Calculated properties

## amorphous Ta₂O₅ with 4.7×10¹⁴ OH/cm², reaction [C5H7O2]* + Ru(EtCp)2 → EtCp* + [C5H7O2]Ru(EtCp)* (Ru(EtCp)2 = bis(ethylcyclopentadienyl)ruthenium) at a full inhibitor layer of acetylacetone (enol) (bound by Hacac + OH* → C5H7O2* + H2O; 3.1 per nm²), 1.27 nm² supercell
ωB97M-V//r2SCAN+rVV10 results
remark: not checked against measurements; one patch of a glass that a learned potential made; the slab has a lower form
reaction energy to the adsorbed products, relative to the separated reactants: 2.48 eV

## a-SiO₂ with OH coverage of 4.1 nm⁻², reacted NEt3 (turned into C6H16N (with H from the slab, with no bond to the surface)), adsorbed at a surface density of 0.69 × 10¹⁴ per cm²
r2SCAN on r2SCAN+rVV10 geometries results
remark: one small patch, and a learned potential made the glass; the surface is metastable, as it has a lower form; other products may be lower
adsorbate-induced vacuum level shift relative to the adsorbate-free surface: -0.56 eV

## N substituted for one Mo atom 2.3 Å beneath the Mo/Si-terminated tetragonal MoSi₂(110) surface, N moves off-site on relaxation
BEEF-vdW on rescaled rev-vdW-DF2 geometries results
remark: the same calculation in rev-vdW-DF2 missed its lab check on pure metals; metastable, as the impurity lies over 1 eV lower away from the site
substitutional impurity formation energy (μ_N set by gaseous NH₃ minus 3/2 H₂, μ_Mo by bulk solid Mo): 5.18 eV
ΔE_seg (this site minus the equivalent site at 4.6 Å depth): -0.12 eV

## atomic N adsorbed on Si0.5Ge0.5(100), with OH on each dimer's Si and H on its Ge, on alternate sides of the row, coverage 0.82 per nm²
rev-vdW-DF2//r2SCAN+rVV10 results
remark: not checked against measurements; the gap nearly closes, so it's sensitive to the cell and method; one random arrangement of the alloy; a bond of the surface opens
adsorption energy (negative if bound): -4.88 eV
E_ads (vs. ½ N₂): 0.27 eV

## amorphous InGaZnO4 (cooled at 270 K/ps), O atom (bonded to 2 In and 1 Zn; 2.94 Å from the defect) at an O vacancy holding one H (charge +1; as H on metal; the missing O was bonded to 2 In and 2 Ga; nearest metals Ga at 1.8 Å, In at 2.1 Å, Ga at 2.3 Å, In at 2.5 Å and In at 3.6 Å)
r2SCAN meta-GGA results
remark: such values missed their lab check; a learned potential made the glass
¹⁷O C_Q: 6.18 MHz
EFG asymmetry parameter η: 0.25

## defect-free O site near the all-amorphous interface of HfO₂ on In₃GaZn₂O₈, 2.8 Å into the amorphous In3GaZn2O8 from interface 2, total charge +1, reaction: O-H → H on another O, sought towards the channel's middle
r2SCAN meta-GGA results
remark: one path at one site in one model; an end point may not be fully relaxed; the start is hardly a minimum; the products have a lower arrangement; only H's modes are counted, with one too many at the saddle; not checked against measurements
zero-point energy correction to the forward activation energy, with hydrogen: -0.089 eV
zero-point energy contribution to the forward reaction barrier for deuterium: -0.063 eV
zero-point correction to the reverse barrier with hydrogen: -0.115 eV
ΔE_ZPE,rev (D): -0.081 eV
zero-point energy contribution to ΔE of reaction, with hydrogen: 0.026 eV
zero-point vibrational energy (ZPVE) correction to the energy of reaction, deuterium case: 0.018 eV

## unsupported 10-cation-layer (011) slab cleaved from ferroelectric o-ZrO₂ (Pca21), polar axis along c, clean surfaces, labeled by the as-cut polarization
r2SCAN+rVV10 results
remark: not checked against measurements; the film left that phase as it relaxed, and what it became depends on the search
avg. cation Bader charge, cation layer no. 1 from positive polar face: 2.62 e
avg. cation Bader charge, cation layer no. 2 from positive polar face: 2.64 e
avg. cation Bader charge, cation layer no. 3 from positive polar face: 2.66 e
avg. cation Bader charge, cation layer no. 4 from positive polar face: 2.67 e
avg. cation Bader charge, cation layer no. 5 from positive polar face: 2.67 e
avg. cation Bader charge, cation layer no. 6 from positive polar face: 2.67 e

## 4H-SiC, Si-site Mn, 4H polytype, charge +1, spin 1, on the hexagonal site of Si, about C3v symmetry, nucleus: Si with 4 C at 1.88 to 1.90 Å, 3.1 Å from the atom with the most spin, mean of 9 alike
HSE06 hybrid DFT results
remark: may be spin-contaminated
Voronoi spin population of the atom: 0.009 electrons
spin-up minus spin-down s occupation in the atom's PAW sphere: 0.003 electrons
site-projected net spin of p character (PAW sphere): 0.006 electrons
Nd↑ − Nd↓ in the atom's PAW sphere: -0.002 electrons